ordered Ga0.5Al0.5Sb in P-4m2, No. 115, Mo_{i} defect, an ordered alloy | r²SCAN+rVV10 | shortest Mo–Ga separation, defect charge +2: 2.68 Å | shortest Mo–Ga separation, defect charge +1: 2.66 Å | shortest Mo–Ga separation, defect charge 0: 2.62 Å